Calculated properties

| compound | space group | system | method | remark | result |
|---|---|---|---|---|---|
| TiCuBaO4 | I4mm | at 6 GPa | MACE-MPA-0 (machine-learned potential) | - | volume 12.6 Å³ per atom |
| NbTiN2 | R-3m | - | PBE | - | volume 10.2 Å³ per atom |
| M'-TaYO4 | P2/c | +1.6% biaxial strain in the (001) plane, other dimensions held | MACE-MPA-0 (machine-learned potential) | - | energy relative to the unstrained cell 5.223 meV/atom; mean in-plane stress, positive in tension 3.920 GPa |
| Hf2GeSiO8 | Cmmm | - | MACE-MPA-0 (machine-learned potential) | without LO-TO splitting | highest zone-center phonon 802 cm⁻¹ |
| SnPd2Lu2 | P4/mbm | - | r2SCAN+rVV10 | - | density of states within about 0.2 eV of the Fermi level 0.461 states/eV per atom |
| MoWS3Se | P3m1 | -1.6% biaxial strain in the (0001) plane | GFN1-xTB (tight binding) | doubtful: it relaxed to a cell whose proportions differ from the given one's by over 8% | volume 17.3 Å³ per atom |
| W2MoSi6 | C2/m | +1% biaxial strain in the (010) plane | r2SCAN+SOC | - | density of states within about 0.2 eV of the Fermi level 0.076 states/eV per atom; energy relative to the unstrained cell 4.452 meV/atom; mean in-plane stress, positive in tension 5.239 GPa |
| NbAlCr2Se6 | R3 | +0.75% biaxial strain in the (0001) plane | PBEsol | - | lattice constant a 6.404 Å; lattice constant c 16.67 Å; density 5.870 g/cm³; mean distance to the nearest neighbour 2.501 Å; shortest distance from Se to its first shell of neighbours 2.481 Å; longest distance from Se to its first shell of neighbours 2.634 Å |